{"formula": "As vacancy near where Al2O3 meets the cation-terminated (001) face of In0.5Ga0.5As", "case": "at 2.0 Å into In0.5Ga0.5As off interface 1, the cation-terminated In0.5Ga0.5As (001) upper face bordering Al2O3, with bonds to 2 Ga and 2 In", "xc": "HISS", "remark": "one site in one model; includes a wider rearrangement of the stack; the same calculation in HSE06 missed its lab check", "trap energy ET − EV for the +1/-1 transition, with respect to the In0.5Ga0.5As valence band [eV]": 0.83}